Computed values

* bismuth selenide Bi₂Se₃ (Pnma, orthorhombic), external pressure of 3 GPa: LDA mean electron effective mass 0.30 m_e; vs experiment: Bi2Se3 (trigonal, R-3m) at ambient pressure: electron mass 0.15 m_e (density-of-states)
* tin carbide SnC₇ (P-43m, cubic), in the unit cell of GeC₇: GFN1-xTB (tight binding) mean electron effective mass 0.40 m_e
* ordered CdS₀.₂₅Se₀.₂₅Te₀.₅ (Pm, monoclinic): r²SCAN mean electron effective mass 0.11 m_e
* gallium aluminum nitride Ga₂AlN₃ (P3m1, trigonal), (0001) biaxial strain, ε_∥ = -1.5%, ε_⊥ = 0: GGA-PBEsol mean electron effective mass 0.24 m_e
* BiSbO₄ (P2₁/c, monoclinic), (001) biaxial strain, ε_∥ = -4.5%, ε_⊥ = 0: PBE+D3(BJ) mean electron effective mass 0.43 m_e
* ordered Sn₀.₅Si₀.₅O₂ (Pmma, orthorhombic): SCAN mean electron effective mass 0.54 m_e
* lanarkite-type Pb₂MoO₅: GGA-PBEsol mean electron effective mass 1.07 m_e
* ordered PbS₀.₂Se₀.₈ (Immm, orthorhombic), +3.6% [001] uniaxial strain, lateral dimensions fixed: mBJ mean electron effective mass 0.20 m_e
* ordered Hf₀.₂₅Zr₀.₂₅Ti₀.₅O₂ (C2/m, monoclinic), (100) biaxial strain, ε = -1%: LAK mean electron effective mass 0.97 m_e
* ZrTeO4 (Cmmm): LDA (VWN) mean electron effective mass 0.43 m_e
* CsSb2Se4 (P-1): LDA mean electron effective mass 0.53 m_e
* Rb₄PtPd intermetallic (R-3m, rhombohedral): GGA-PBEsol (remark: doubtful) mean electron effective mass 0.55 m_e
* ordered Mg₀.₇₅Zn₀.₂₅Te (P-43m, cubic), (111) biaxial strain, ε_∥ = +2%, ε_⊥ = 0: GGA-PBE mean electron effective mass 0.15 m_e
* lanthanum lutetium aluminum oxide LaLuAl₂O₆ (I-42m, tetragonal), (001) biaxial strain, ε = -0.75%: GGA-PBE mean electron effective mass 0.75 m_e
* rubidium calcium cadmium chloride Rb₄Ca₃CdCl₁₂ (Im-3m, cubic), +0.75% strain applied along the [001] axis: GGA-PBEsol mean electron effective mass 0.45 m_e
* Li₂TaAsO₆ (R3, rhombohedral): PW91 mean electron effective mass 0.72 m_e
* cadmium hafnium tin oxide Cd₃Hf₂SnO₉ (P3m1, trigonal): GGA-PBEsol (remark: doubtful: the gap is so narrow that the bands may be inverted) mean electron effective mass 0.20 m_e
* lead platinum oxide Pb₄PtO₆ (R-3c, rhombohedral): GGA-PBE mean electron effective mass 0.40 m_e
* YGe2NbO8 (I-4): GGA-PBEsol (remark: doubtful) mean electron effective mass 1.65 m_e
* ordered CdSn₀.₅Si₀.₅N₂ (Pc, monoclinic): GGA-PBE mean electron effective mass 0.13 m_e
* indium aluminum fluoride InAl₂F₉ (P4/mmm, tetragonal): mBJ mean electron effective mass 0.77 m_e
* aluminum yttrium oxide AlYO₃ (P3m1, trigonal): GGA-PBE mean electron effective mass 0.39 m_e
* niobium iron phosphide NbFeP (F-43m, cubic): GGA-PBEsol mean electron effective mass 0.27 m_e
* tin oxide Sn₅O₆ (P2₁/c, monoclinic), +3.6% [001] uniaxial strain, lateral dimensions fixed: vdW-DF-cx mean electron effective mass 0.64 m_e
* ordered W₀.₂₅Mo₀.₇₅S₁.₅Se₀.₅ (Pm, monoclinic), -0.5% strain applied along the [010] axis: r2SCAN+D3(BJ) (remark: doubtful) mean electron effective mass 0.68 m_e
* NaSrLaTeO₆ (F-43m, cubic): r²SCAN (remark: doubtful) mean electron effective mass 5.02 m_e
* ScInYGaN₄ (P2/m, monoclinic), +1.6% strain applied along the [100] axis: GLLB-SC mean electron effective mass 0.12 m_e
* GaInBN₃ (Cmcm, orthorhombic): rev-vdW-DF2 mean electron effective mass 0.23 m_e
* ordered ZnS₀.₄Se₀.₆ (I-4m2, tetragonal), (100) biaxial strain, ε_∥ = +1.5%, ε_⊥ = 0: GGA-PBE mean electron effective mass 0.11 m_e
* GeTi₃O₈ (Pmmm, orthorhombic): GFN1-xTB (tight binding) mean electron effective mass 1.82 m_e
* silver zirconium tungsten sulfide Ag₂ZrWS₆ (R3, rhombohedral): rev-vdW-DF2 (remark: doubtful: the gap is so narrow that the bands may be inverted) mean electron effective mass 0.50 m_e
* YScSi₂O₇ (C2, monoclinic): r²SCAN mean electron effective mass 1.92 m_e